Computed values

tetragonal SnZnCs<sub>2</sub>Te<sub>4</sub>(100) (I-42m), 9.0 Å film by PBEsol -> electron affinity 3.8 eV
Ga2S2Te (R-3m) by r²SCAN+D4 -> density of states within about 0.2 eV of the Fermi level 0.218 states/eV per atom
triclinic MoNaO<sub>2</sub> (P-1), vanadium on the Mo site (site 2 of 2), 1 in 8 by HSE06 (remark: doubtful: the cell isn't fully relaxed) -> density of states within about 0.4 eV of the Fermi level 0.090 states/eV per atom
cubic sodium hydride (Fm-3m) by HSE06@PBE -> theoretical band gap 4.9 eV
tetragonal CrTiN(100) (P4/nmm), 7.3 Å film by PBEsol+DMFT -> largest lasting moment of a d shell in the paramagnet 1.617 μB, largest instantaneous moment of a d shell 2.595 μB, mass enhancement of the quasiparticles 2.054
Ni3Ge2 (P2/c), Ga substituting for Ge (6-fold site), 1 in 12 by MS-PBEl -> density of states within about 0.4 eV of the Fermi level 0.491 states/eV per atom
α-TeO2 (P41212) by LDA (remark: doubtful: it includes the strain energy of another functional's geometry) -> formation energy -1.4 eV/atom; vs experiment: formation enthalpy -77.1 kcal/mol (298 K)
triclinic Al<sub>3</sub>Cu<sub>2</sub>Ti<sub>5</sub> (P-1), neutral point defect Cu<sub>Ti</sub> (next to 8 Al and 4 Ti), 30-atom cell by BEEF-vdW -> density of states within about 0.4 eV of the Fermi level 0.922 states/eV per atom
ZrNbNiP (P21/m), (010) surface, 3.6 Å film by TM -> theoretical band gap 0.0 eV
Pd5HgP (P4/mmm), Zn substituting for Hg, 1 in 4 by HSE06 (remark: doubtful: it includes the strain energy of another functional's geometry) -> substitution energy -0.7 eV
Li2TeCl6 (P-31m), sheet, 1 layer by vdW-DF3-opt1 -> ionization energy 7.5 eV
MgCuO2 (Cmme) by vdW-DF-cx -> density of states within about 0.4 eV of the Fermi level 0.274 states/eV per atom